The (110) surface of BaIrSi (P213) was studied in RPBE, where its DFT (RPBE) adsorption energy for N* equals -0.13 eV.
a (10-10)-oriented GaHf3N2 surface (P63/mmc) was studied in RPBE, where its DFT (RPBE) adsorption energy for N* equals -1.45 eV.
Within RPBE, a (010)-oriented PrCoC2 surface (Cc) is found to have a DFT (RPBE) adsorption energy for N* of -0.36 eV.
Within RPBE, a (11-21)-oriented β-ditantalum nitride surface is found to have a DFT (RPBE) adsorption energy for N* of -2.40 eV.
Within RPBE, BaAgBi (P63/mmc) is found to have a DFT (RPBE) adsorption energy for N* of 1.87 eV.
Within RPBE, a (100)-oriented α-lanthanum sulfide surface is found to have a DFT (RPBE) adsorption energy for N* of 1.96 eV.
a (001)-oriented Nd2Co2Al surface (Immm) was studied in RPBE (remark: relaxed again to a b axis 8% longer than its try's), where its DFT (RPBE) adsorption energy for N* equals -1.40 eV.
a (110)-oriented Sc2ZrN3 surface (I4/mmm) was studied in RPBE, where its DFT (RPBE) adsorption energy for N* equals 0.99 eV.